a photovoltaic cell's simulation (drift-diffusion, with G0W0's gap and AMSET on r²SCAN's bands) gives Li2InAlTe4 [I-4] (light: 450, lifetime: 1, gap: G0W0, bands: semilocal) a PCE under a 450 nm laser of 0.00 %.
a photovoltaic cell's simulation (drift-diffusion, with HSE06's gap and AMSET on r²SCAN's bands) predicts that Mg<sub>5</sub>Sn<sub>3</sub>Ge<sub>2</sub>P<sub>10</sub> [Pna2<sub>1</sub>] has a PCE under a 450 nm laser of 51.2 %, a fill factor under 450 nm laser illumination of 87 %, a zero-bias spectral responsivity (SR) at a laser wavelength of 450 nm of 361 mA/W and an open-circuit voltage (V<sub>OC</sub>) at a laser wavelength of 450 nm of 1.62 V.